First-principles data

Task: estimate the r2SCAN ΔSCF on r2SCAN+rVV10 geometries result for an O atom (bonded to C) of gaseous carbon monoxide (CO) (isolated molecule).
Answer: core-level O 1s binding energy (from the vacuum level, calibrated to one measured line) 542.65 eV, core-level O 1s binding-energy shift (relative to O bonded to 2 H in gaseous H2O) 2.75 eV, initial-state part of the O 1s shift (relative to O bonded to 2 H in gaseous H2O) 2.81 eV and final-state (screening) part of the O 1s shift (relative to O bonded to 2 H in gaseous H2O) -0.06 eV

Q: What does scalar-relativistic r2SCAN give for an isolated pair of neutral He and Al atoms (lowest electronic state found, the interaction energy over the bare nuclei's repulsion) (remark: not checked against measurements)?
A: The screening function (0.05 Å apart) is 0.727, the screening function (0.07 Å apart) is 0.655, the screening function (0.1 Å apart) is 0.565, the screening function (0.125 Å apart) is 0.500, the screening function (0.15 Å apart) is 0.443 and the screening function (0.2 Å apart) is 0.352.

Task: estimate the RPBE//rev-vdW-DF2 result for rock salt scandium phosphide (remark: not checked against measurements).
Answer: formation energy (from solid Sc and black phosphorus) -1.50 eV per atom

Q: What does r2SCAN on r2SCAN+rVV10 geometries give for one CO molecule in SiO$_{2}$ glass of ordinary density modelled by the bond-switching method (deepest energy well in a single cell, centered 3 Å from the closest atom of the undisturbed matrix, with a closest contact of 2.97 Å between C and O) (remark: not checked against measurements; the glass is a bond-switching model)?
A: The solution energy (from the free gas, negative if bound) is -0.08 eV.

Task: estimate the rev-vdW-DF2 result for Ru(CH$_{3}$C(CH)C(CH$_{2}$)CH$_{3}$)(CO)$_{3}$ adsorbed on the Ru(0001) surface.
Answer: net Bader charge on the adsorbate -0.98 e, work function change on adsorption (one adsorbate per 1.59 nm²) -0.27 eV and highest harmonic wavenumber of the adsorbate 3063 cm-1

Task: estimate the rev-vdW-DF2 result for the reaction CH3CH2CHC* → CH3CHCHC* + H* on Si-terminated ZrSi2(021) (axes c < a < b).
Answer: C-H distance in the transition state (breaking bond) 1.70 Å, magnitude of the transition state's imaginary frequency (rigid slab) 849 cm-1, net Bader charge on the adsorbate in the transition state -1.72 e and zero-point correction to the forward barrier -0.17 eV

Q: What does hybrid DFT (HSE06) give for interstitial C near the interface of SiO$_{2}$ on the polar faces of 4H-SiC (a-SiO$_{2}$/4H-SiC(000$\bar{1}$) C-face, interface 2, 0.9 Å into the a-SiO$_{2}$, q = +1: 2 O + 1 Si neighbours, q = -2: 2 O + 2 Si neighbours) (remark: one site in one model; includes a wider rearrangement of the stack; the defect moves or rebonds away from this site; not converged with the cell's size; its depth differs with its charge; this method missed its lab check)?
A: The effective correlation energy U (charge -1) is 0.53 eV.

Task: estimate the r2SCAN+rVV10 result for the reaction PH3(g) → PH2* + H* (dissociative adsorption; PH2 goes to the Si atom and H to the Ge atom) at two bonded surface atoms (bare Si and bare Ge) on Si(110) surface with all other surface sites capped by H (1.25 nm² slab cell) (remark: not checked against measurements).
Answer: adsorption energy before reaction (negative if bound) -1.12 eV and reaction energy (from the separated reactants to the product) -2.01 eV

Q: What does r2SCAN+rVV10 give for the reaction Si-O + HF → Si-F + H-O of one molecule with one Si-O bond in amorphous-phase Si$_{4}$O$_{5}$N$_{2}$ (transition state for attack on a representative 1.62 Å Si–O bond, attacked Si coordinated by 4 O, leaving O by 2 Si at 131° to that bond) (remark: a learned potential made the glass)?
A: The Bader charge of the attacked Si is 3.27 e, the Bader charge of the leaving O is -1.56 e, the Bader charge of the molecule's F is -0.82 e and the Bader charge of the transferred H is 0.70 e.

Task: estimate the rev-vdW-DF2 result for CHCCHCC* → CCCHCC* + H* on the Sc/Si-terminated ScSi(010) surface (lattice constants c < a < b) (remark: not checked against measurements).
Answer: reaction energy (each species adsorbed separately) 0.07 eV

Q: What does rev-vdW-DF2 give for N2 adsorbed on Mo(110), with half a layer of O in threefold hollows (2×1) (coverage 0.89 per nm², intact)?
A: The shortest bond from adsorbate N to surface Mo is 2.14 Å.

Task: estimate the binary-encounter-Bethe (BEB) theory on Hartree-Fock orbitals with an ωB97M-V threshold result for gaseous SiF2(SH) (name: difluoro(sulfanyl)silicon) (remark: not checked against measurements).
Answer: electron-impact ionization rate coefficient (Maxwellian electrons, kT = 2 eV) 2e-16 m³/s, electron-impact ionization rate coefficient (Maxwellian electrons, kT = 3 eV) 1.5e-15 m³/s, electron-impact ionization rate coefficient (Maxwellian electrons, kT = 5 eV) 9.6e-15 m³/s and electron-impact ionization rate coefficient (Maxwellian electrons, kT = 10 eV) 5e-14 m³/s